Calculated properties

According to MACE-MPA-0 (machine-learned potential), In2GaScO6 in P1 has a volume of 13.4 Å³/atom.
At the vdW-DF-C09 level, Ge3 S2 Se3 Sn2 in Cm shows a theoretical E_gap (HOMO-LUMO) of 0.118 eV.
According to HSE06 hybrid DFT, a neutral Al-on-Sb antisite (Al(Sb)) (site 1 of 7) in Al3 Ga3 In1 Sb7 in P1 (28-site supercell) has a theoretical maximum bandgap in the neighbourhood of the Fermi energy of 0.499 eV and a theoretical E_gap (HOMO-LUMO) of 0.000 eV.
At the PBEsol+SOC level, the (110) facet of half-Heusler HoAuPb (film thickness 4.8 Å) shows a γ_surf of 0.96 J m⁻².
According to DFT (PBEsol), CaBiO3 in R-3 has a volume of 15.0 Å³/atom.
At the PET-OMat-S (machine-learned potential) level, Au3 Cu1 Sn3 in R-3 shows a G_VRH of 9.20 GPa, an E_Hill of 26.00 GPa, an elastic stiffness c11 of 71.88 GPa, an elastic stiffness c12 of 58.03 GPa, an elastic stiffness c13 of 29.95 GPa and an elastic stiffness c33 of 73.74 GPa.
At the HSE06 hybrid DFT level, Sn substituting for As (Sn(As)) in As4 Hg1 Mg1 Si2 in I-4 (substitution level 1/20) shows a theoretical maximum bandgap in the neighbourhood of the Fermi energy of 0.765 eV and a theoretical E_gap (HOMO-LUMO) of 0.000 eV.
According to DFT (PBEsol), a neutral Sb vacancy (next to 2 Se and 4 Te) in a sheet of Sb4SeTe5 (20-atom cell) has a work function φ of 4.32 eV.
At the r2SCAN meta-GGA level, the (010) facet of Cd2 K2 O4 Sr1 in C2/m (film thickness 5.6 Å) shows a γ_surf of 0.69 J m⁻².
According to HSE06 hybrid DFT, Au substituting for Ni (Au(Ni)) in Ni1 Ru2 in Cmcm (substitution level 1/12) (remark: doubtful: it includes the strain energy of another functional's geometry) has a substitution energy E_sub of 1.33 eV.
According to DFT-LDA, Ba1 P2 Sr1 Zn1 in Cmc2_1 has a theoretical band gap of 0.57 eV.
At the r²SCAN+rVV10 level, Ni7 Ti6 in R-3m shows a DOS within ~0.4 eV of E_F of 1.014 states/eV per atom.